Computed values

reaction Rh(cod)(Cp)* → Rh(cod)* + (Cp)* on Rh(111) precovered with 10.2 H per nm², 1.57 nm² cell, cod: 1,5-cyclooctadiene by harmonic transition-state theory on RPBE//rev-vdW-DF2 (remark: any barrier to entering the layer is left out; the saddle is mainly another motion than the bond's breaking; may be too fast, as any rise to the separated fragments isn't counted) -> log10 of the unblocked reaction probability per gas-surface encounter at 300 °C (no blocking by the layer) -15.9
clean stepped Si(001)-2×1 with rebonded SB steps, reaction Ge2H6(g) → Ge2H5* + H* (dissociative adsorption) at two neighbouring rebonded atoms at a step's foot (bare Si and bare Si), 4.73 nm² surface cell by HSE06-D3(BJ)//r2SCAN+rVV10 (remark: not checked against measurements; a structure isn't fully relaxed; the steps were kept buckled, though a level form with spins is lower in some methods) -> reaction energy ΔE, separated reactants → product -2.89 eV
wurtzite GaN [P63mc], vacancy of Ga, in its lowest form at each charge by r2SCAN (remark: the spin is unsure; not checked against measurements) -> (1+/0) donor level above the valence band 0.02 eV, ∂(ε(+1/0) − E_VBM)/∂P -21 meV/GPa, pressure coefficient of the depth of the (+1/0) charge transition level below the conduction band edge 56 meV/GPa
a-InGaZnO (In:Ga:Zn = 2:1:1), O atom (neighbours Ga at 1.87 Å (which has 4 O), Ga at 1.92 Å (4 O), In at 2.15 Å (6 O)), defect-free quenched configuration #7 by LAK ΔSCF on r2SCAN geometries (remark: not checked against measurements; a learned potential made the glass) -> EB(O 1s) − ⟨EB(O 1s, defect-free film)⟩ 0.40 eV
W (110), bare, reaction Mo(cht)(CO)3 → Mo(cht)(CO)3* (between the inhibitors; Mo(cht)(CO)3 = tricarbonyl(cycloheptatriene)molybdenum) at a full inhibitor layer of bis(dimethylamino)dimethylsilane (bound by SiMe2(NMe2)2 → SiC4H12N* + C2H6N*; 1.3 per nm²), 10 Pa gas pressure, 1.48 nm² cell by transition-state theory on rev-vdW-DF2//r2SCAN+rVV10 (remark: not checked against measurements; from a constrained structure, not a true saddle; the inhibitors move aside, over an unknown barrier; the top may be a constrained point on the way into the layer; with estimated vibrations) -> base-10 logarithm of the per-site net rate in s⁻¹ at 150 °C, assuming no competing reactions -19.2, base-10 logarithm of the per-site net rate in s⁻¹ at 250 °C, assuming no competing reactions -16.5, base-10 logarithm of the per-site net rate in s⁻¹ at 350 °C, assuming no competing reactions -14.6
an isolated pair of neutral La and Bi atoms, lowest electronic state found, spin-unrestricted by scalar-relativistic r2SCAN -> net number of unpaired electrons at 0.4 Å 2, net number of unpaired electrons at 0.45 Å 2, net number of unpaired electrons at 0.5 Å 2, net number of unpaired electrons at 0.6 Å 2, net number of unpaired electrons at 0.8 Å 2, net number of unpaired electrons at 0.9 Å 6
SiN(C(CH₃)(NCH₃))(CH₃) adsorbed on Ni/Si-terminated NiSi(111) by RPBE//rev-vdW-DF2 (remark: the same calculation in rev-vdW-DF2 missed its lab check) -> formation energy with CH₄(g), NH₃(g), SiH₄(g) and H₂(g) as reference species 4.11 eV
Ta [#229], substitutional Li atom by LAK + defect scattering theory -> residual resistivity increase per at.% of defects, dilute limit 5.36 μΩ cm per at.%
zinc blende AlN doped with 33.3% Ga on the cation sites, unstressed, disorder represented by a single Al₃₂Ga₁₆N₄₈ quasirandom cell by LDA (remark: not checked against measurements) -> ΔE relative to wurtzite 27.3 meV per formula unit
zinc-blende AlAs, at 300 K within the relaxation time approximation by r2SCAN + Boltzmann transport (3- and 4-phonon and isotope scattering) -> Λph at 10% cumulative κph 76 nm, Λph at 50% cumulative κph 360 nm, Λph at 90% cumulative κph 1700 nm
clean α-Al₂O₃(0001) surface, Al atom (bonded to 3 C, and to 3 O of the surface) of intact adsorbed AlMe3, adsorbed at an areal density of 0.73/nm² by r2SCAN ΔSCF on r2SCAN+rVV10 geometries (remark: not checked against measurements; at best metastable, as a reacted form is lower) -> ΔBE(Al 2p3/2) vs. Al bonded to 3 C in AlMe3(g) 0.54 eV, initial-state part of the Al 2p3/2 shift (relative to Al bonded to 3 C in gaseous AlMe3) 1.94 eV, final-state (screening) part of the Al 2p3/2 shift (relative to Al bonded to 3 C in gaseous AlMe3) -1.40 eV
diamond-cubic Ge [Fd-3m], Be on Ge's site, charge -2, no free-carrier scattering by PBEsol (partly with r2SCAN force constants) + T-matrix and Boltzmann transport (remark: the same calculation in r2SCAN missed its lab check on dopants that give free carriers; from a small supercell, whose images affect the defect strongly; the host's gap nearly or wholly closes in this functional) -> defect density required to reduce the lattice thermal conductivity by 10% at 300 K 3.8e+19 cm^-3, defect density required to reduce the lattice thermal conductivity by 50% at 300 K 5.7e+20 cm^-3